First-principles data

## Mg3BN3 (P4/mmm)
MACE-MPA-0 (machine-learned potential) results
compression modulus: 92 GPa

## intermetallic ScZrMn4 (F-43m)
HSE06 hybrid DFT results
remark: doubtful
volume: 20 Å³/atom

## chalcopyrite CdGeAs2
HSE06 hybrid DFT results
volume: 25 Å³/atom

## SrAuZn (Imma)
r2SCAN meta-GGA results
calculated energy band gap: 0.0 eV

## HfNbO4 (hafnium niobium oxide) (I-4m2), at a pressure of 12 GPa
vdW-DF3-opt2 results
volume: 12 Å³/atom

## BaRaPb2F8 (barium radium lead fluoride) (P4/mmm)
DFT (PBEsol) results
longitudinal wave velocity of the polycrystalline aggregate: 3.767 km/s
vt (polycrystal): 1.846 km/s
Debye temperature ΘD from the average sound velocity: 232.9 K

## ordered Sc0.5In0.5WN3 (Pm)
DFT-LDA results
remark: doubtful: it includes the strain energy of another functional's geometry
ΔHf: -0.8 eV/atom

## Fr6H2BrCl3 (Cm)
r2SCAN meta-GGA results
electron effective mass m*: 0.44 mₑ